| Compound | Symmetry | System | Method | E_vac − E_F [eV] |
|---|---|---|---|---|
| AuCu2NiSn2 | C2/m | (100) surface, 6.5 Å film | r2SCAN+rVV10 | 4.55 |
| rhombohedral Ir₃Al₄ (0001) surface | No. 166 | 20.2 Å thick | DFT (PBEsol) | 4.51 |
| orthorhombic Ca₂Ir₂Ni (100) surface | No. 71 | 4.3 Å thick | v2-sregTM | 3.23 |
| rhombohedral TiPd₄Al₃ (112̄0) surface | No. 166 | 8.7 Å thick | WC | 4.39 |
| Ti4ZnGeC2 | P-6m2 | (11-20) surface, 7.6 Å film | GAM | 3.31 |
| tetragonal Ru₂CuAl₃ (100) surface | No. 129 | 10.6 Å thick | DFT (PBEsol) | 4.89 |
| monoclinic Sr₂Au₃Ag (010) surface | No. 8 | 4.7 Å thick | DFT (PBEsol) | 3.78 |
| cubic TiRuRhIn (110) surface | No. 216 | 8.8 Å thick | HISS | 4.28 |
| Y2Sb | Pnma | (001) surface, 14.4 Å film | DFT (PBEsol) | 3.58 |
| tetragonal Mn₂AlSi (110) surface | No. 123 | 8.1 Å thick | r2SCAN meta-GGA | 4.63 |
| rhombohedral tin sesquiselenide (0001) surface | No. 167 | 9.7 Å thick | r2SCAN meta-GGA | 4.77 |
| Y₂PtSi | - | (001) slab, film thickness ~7 Å, plane indexed on the ordered lattice, Lu replacing the outermost Y atoms | TM | 2.87 |